DFT results

r2SCAN-L predicts that Sc4AlC2Pb (space group P-6m2, hexagonal) has a calculated electronic band gap of 0.00 eV.